tungsten aluminum boride MAB phase, r2SCAN cell and atomic positions, with b > a > c / r²SCAN / mean Fermi velocity vF 5.70 ×10⁵ m/s
Mg₂Rh₅GeB₂ (P4/mbm), r2SCAN lattice parameters and atomic positions / LAK + Boltzmann transport with a constant mean free path (remark: the same calculation in r2SCAN missed its lab check) / apparent carrier density 1/(e·abs(⟨RH⟩)) at 295 K 0.586 ×10²² cm⁻³ / Hall-effect mobility at 295 K per nm of carrier mean free path 3.64 cm2/V·s
dissociation of an isolated SnClBr molecule into SnCl and Br⁻ upon capture of a free electron / PBE0-D3(BJ)//ωB97X-D3(BJ) (remark: not checked against measurements) / thermodynamic threshold (T = 0 K) 0.13 eV
CuAu-I ordered InGaAs₂, Ga(As), alternating In and Ga (001) planes (real alloy largely random), charge state 0 / r²SCAN (remark: such values missed their lab check; one k-point can split like atoms by about 0.3 eV) / initial-state As 3d core-level binding energy shift relative to the pristine crystal, averaged over 4 atoms at 3.9 Å from the defect center (lower value of 2 inequivalent site types at that distance) -0.09 eV / initial-state As 3d core-level binding energy shift relative to the pristine crystal, averaged over 2 atoms at 3.9 Å from the defect center (higher value of 2 inequivalent site types at that distance) 0.27 eV / initial-state As 3d core-level shift (CLS) in binding energy vs. pristine bulk, mean over 2 atoms 4.2 Å from the defect centre -0.08 eV / initial-state As 3d BE shift vs. pristine bulk (one atom, 4.6 Å from defect center) 0.00 eV
reaction SiBr* → Br* + Si* on Si/Ti-terminated C54-TiSi2(131) (axes a < b < c) / optB88-vdW//rev-vdW-DF2 (remark: the same calculation in rev-vdW-DF2 missed its lab check) / activation barrier relative to the adsorbed reactant 0.13 eV
a-In–Ga–Zn–O with cation ratio In:Ga:Zn = 2:1:2, O atom (neighbours Ga at 1.86 Å (which has 4 O), Ga at 1.92 Å (5 O), Zn at 1.97 Å (4 O)), quenched sample no. 1, free of defects, convolved with a 1 eV broadening function, energies calibrated on the observed peak of ZnO / r2SCAN with half a core hole (remark: such values missed their lab check; a learned potential made the glass) / O K-edge XANES onset energy at σ = 0.25 Mb 532.66 eV / intensity-weighted mean energy of the O K-edge absorption (528–548 eV) 539.03 eV / photon energy at the only peak of the oxygen K-edge X-ray absorption spectrum 536.4 eV
C migration toward the Al/Sc-terminated (111) face of Al₃Sc from just beneath it, 1.1 C atoms/nm², from the lowest-energy site at a depth of 2.15–4.3 Å to the lowest-energy site within 2.15 Å below the surface / r2SCAN+rVV10 + harmonic transition-state theory on rescaled rev-vdW-DF2 geometries and vibrations (remark: not checked against measurements; run without spin, though it may be magnetic) / lg(k/s⁻¹) at 200 °C -6.6 / lg(k/s⁻¹) at 300 °C -3.1 / lg(k/s⁻¹) at 400 °C -0.7
Mo2N (fcc metal with ordered N in half of its octahedral holes)(001) / fcc Ir(111) junction, lower crystal first, 6:17 ratio of surface cells, max. strain 1.6%, 4° between close-packed directions of adjacent crystals / r²SCAN (remark: an idealized interface; a lower structure may exist) / net QTAIM charge per unit area of the lower Mo₂N 4.1 e/nm² / areal Bader charge density of the top Ir -4.1 e/nm²